First-principles data

Ti(N(CH3)2)2Cl2 adsorbed on Al-terminated γ-TiAl(110) precovered with 19.0 Ti per nm² (in-plane cell area 1.37 nm²) was studied in rev-vdW-DF2 (remark: the surface itself rearranges; the layer rearranges into a lower form than its reference; an adsorbed state may be short-lived; it may split as it lands), where its C-N bond length within the adsorbate equals 1.47 Å and its Ti-Cl bond length within the adsorbate equals 2.59 Å. SiH3N(CH3)2 adsorbed on Si-terminated NbSi2(10-12) precovered with 7.8 CH3 per nm² (1.53 nm² cell) was studied in rev-vdW-DF2 (remark: the surface itself rearranges; may include a further rebuilding of the surface), where its C-N bond length within the adsorbate equals 1.46 Å, its N-Si bond length within the adsorbate equals 1.73 Å and its longest Si-H bond length within the adsorbate equals 1.50 Å.